| compound | symmetry | system | method | remark | result |
|---|---|---|---|---|---|
| ordered HgS$_{0.5}$Se$_{0.5}$ | P3m1 | (0001) biaxial strain, ε$_{∥}$ = +2.4%, ε$_{⊥}$ = 0 | GGA-PBEsol | - | lowest q = 0 optical phonon frequency ν$_{opt}$ (minus sign if imaginary) 24.91 cm-1 |
| WMoS2Te2 | P3m1 | - | PBE+D3(BJ) | - | V/N 20 Å3/atom |
| LaLuO$_{3}$ | Pnma | +3% axial strain in the [010] direction | SevenNet-l3i5 (machine-learned potential) | - | strain energy per atom 5.737 meV per atom; σ (uniaxial, tension positive) 4.029 GPa |
| B3Sb2As | Imm2 | -1.5% biaxial strain in the (001) plane | GGA-PBEsol | doubtful | mean clamped-ion dielectric constant 10.94; static refractive index n(0) averaged over directions 3.307 |